1. bare bixbyite Sc2O3(111), top Sc atom (originally bonded to 5 O) carrying 1 Me2amd (the surface has 1 H on its O atoms; Me2amd = N,N'-dimethylacetamidinate), 1.67 nm² cell: r2SCAN+rVV10 (remark: a state may be metastable) Bader charge of the Sc atom 2.10 e, total Bader charge of the ligands -0.74 e, outward displacement of the Sc atom 0.08 Å, length of the Sc atom's shortest bond to the surface 2.03 Å, number of the Sc atom's remaining bonds to the surface 5
2. fivefold site of ScF3(100), top Sc atom (originally bonded to 5 F) carrying 2 CH3COO (the surface has 2 F fewer), 1.62 nm² cell: r2SCAN+rVV10 (remark: a state may be metastable; includes a rearrangement of the surface) Bader charge of the Sc atom 2.26 e, total Bader charge of the ligands -1.39 e, outward displacement of the Sc atom 0.08 Å, length of the Sc atom's shortest bond to the surface 2.00 Å, number of the Sc atom's remaining bonds to the surface 4